DFT results

* a free-standing (010) film of 6 cation layers cut from polar orthorhombic (Pca21) ZrO2, polar axis c, with 1 H2O taken up on each face per 27 Å² cell: r2SCAN+rVV10 (remark: not checked against measurements; the bare film is only metastable; sensitive to the arrangement of H) change in ionisation energy from the bare film (from the bulk band edge, mean of both faces) -0.74 eV
* a free-standing (100) film of 6 cation layers cut from polar orthorhombic (Pca21) Hf0.5Zr0.5O2, polar axis c, Hf and Zr in alternate planes, with 2 HCl taken up on each face per 26 Å² cell: r2SCAN+rVV10 (remark: not checked against measurements; the bare film is only metastable; sensitive to the arrangement of H) change in ionisation energy from the bare film (from the bulk band edge, mean of both faces) 0.93 eV